Formula, Space group, Case, Theory, Remark, Result
gallium aluminum sulfide GaAlS3, R32, -, LDA, -, directionally averaged hole effective mass (harmonic mean) 0.575 m_e
intermetallic La8NiAl3, P63mc, -, PBE, -, net magnetization 0.00 μB per atom
Sn4SiGe3, Pm, -, MACE-MPA-0 (machine-learned potential), -, V/N 28.5 Å3/atom
S1 Te1 W1, P-6m2, +2.4% (0001) biaxial strain, PBE+D3(BJ), without LO-TO splitting, highest optical phonon frequency at Γ 388 1/cm
lithium niobium silver oxide LiNb2AgO6, R32, -, PET-OMat-S (machine-learned potential), -, min. optical phonon freq. at Γ (imag. as negative) -192.2 1/cm
Mo2 Se3 Te5 W2, P3m1, uniaxial strain ε = +1% along [0001], HSE06@PBE, -, theoretical E_g 0.93 eV
osmium silicide Os3Si, Fm-3m, keeping the Mo3Si lattice, PBE, -, density of states within about 0.2 eV of the Fermi energy 1.513 states/eV per atom; mean Fermi velocity ⟨v_F⟩ 2.560 10⁵ m/s
fluorite-type cobalt disilicide, -, "(111) biaxial strain, ε_∥ = -1.5%, ε_⊥ = 0", r2SCAN, -, density of states within about 0.2 eV of the Fermi energy 0.311 states/eV per atom; mean Fermi velocity ⟨v_F⟩ 8.059 10⁵ m/s; mean in-plane stress σ_∥ (positive = tensile) -7.525 GPa